First-principles data

Compound & Space group & Case & Functional & Result \\
\hline
monoclinic Mg4PdBi & C2/c & (001) surface plane, 7.9 Å film & r2SCAN+SOC & mean density of states in a window of roughly ±0.2 eV centred on EF 0.352 states/eV per atom \\
trigonal RuNi & P3m1 & (11-20) surface plane, 3.9 Å film & DFT (r2SCAN) & mean density of states in a window of roughly ±0.2 eV centred on EF 1.110 states/eV per atom; spin polarisation near the Fermi level -29.06 %; maximum spin magnetic moment on a single atom 1.190 μB \\
tetragonal BaFeRhP2 & I-4m2 & (100) surface plane, 3.8 Å film & hybrid DFT (HSE06) & mean density of states in a window of roughly ±0.2 eV centred on EF 0.275 states/eV per atom; maximum spin magnetic moment on a single atom 2.971 μB \\
CaLa2Ni2 & Cmmm & - & MS-PBEl & mean density of states in a window of roughly ±0.2 eV centred on EF 0.876 states/eV per atom \\
tetragonal MgRh2Zn2 & P4/mbm & - & DFT (PBEsol) & mean density of states in a window of roughly ±0.2 eV centred on EF 0.347 states/eV per atom; G_Hill 56.05 GPa; E_Hill 149.3 GPa; C11 193.9 GPa; C12 117.5 GPa; C13 120.5 GPa \\
YPdAs & - & thin film exposing the (100) face, about 14 Å thick (on the ordered crystal's own axes), with Tb for the outermost Y & DFT (PBEsol) & mean density of states in a window of roughly ±0.2 eV centred on EF 0.762 states/eV per atom; spin polarisation near the Fermi level -74.61 %; maximum spin magnetic moment on a single atom 5.691 μB \\
CoGa2 & Cmcm & (001) surface, 17.2 Å film & DFT (r2SCAN) & mean density of states in a window of roughly ±0.2 eV centred on EF 0.451 states/eV per atom \\
BaMgAuGa2 & Imm2 & - & DFT (r2SCAN) & mean density of states in a window of roughly ±0.2 eV centred on EF 0.450 states/eV per atom \\